cubic Ru3Sb (Pm-3m), (111) face, 9.0 Å film / RPBE (remark: doubtful: it includes the strain energy of another functional's geometry) / surface formation energy 0.92 J/m²
rhombohedral LiMoC2 (R-3m), (11-20) face, 6.1 Å film / PBEsol / surface formation energy 1.21 J/m²
MoSBr (F-43m), (001) surface, 15.1 Å film / PET-OMat-S (machine-learned potential) / surface formation energy 0.24 J/m²
MnFePtGa (F-43m), (110) surface, 4.2 Å film / MACE-MPA-0 (machine-learned potential) / surface formation energy 1.46 J/m²
rhombohedral NiPt (R-3m), (11-20) face, 8.1 Å film / MACE-MPA-0 (machine-learned potential) / surface formation energy 2.04 J/m²
monoclinic ordered NiP0.5As0.5 (C2/m), (010) face, 8.7 Å film / RPBE (remark: doubtful: it includes the strain energy of another functional's geometry) / surface formation energy 0.89 J/m²
α-La2S3, (010) face, 8.2 Å film / revPBE+D3 (remark: doubtful: it includes the strain energy of another functional's geometry) / surface formation energy 1.15 J/m²
tetragonal NbSiAs (P4/nmm), (100) face, 5.2 Å film / PBE (remark: doubtful: it includes the strain energy of another functional's geometry) / surface formation energy 1.91 J/m²
rhombohedral NaNCO (R3m), (11-20) face, 5.2 Å film / LDA / surface formation energy 0.31 J/m²
rhombohedral MgPb (R-3m), (11-20) face, 8.9 Å film / r2SCAN / surface formation energy 0.55 J/m²
orthorhombic Ge2N2O (Cmc21), (110) face, 4.9 Å film / PET-OMat-S (machine-learned potential) / surface formation energy 1.26 J/m²
In4NAs3 (R3m), (11-20) surface, 6.1 Å film / PET-OMAD-S (machine-learned potential) / surface formation energy 0.46 J/m²